Simulation summary

crystal  space group  method  result
tetragonal MgPb2S2Se  I4/mmm  PBEsol  softest optical mode frequency at q = 0 (negative if unstable) 36.63 cm^-1
rhombohedral ThOHI  R-3m  rVV10  formation energy from the elements -2.31 eV/atom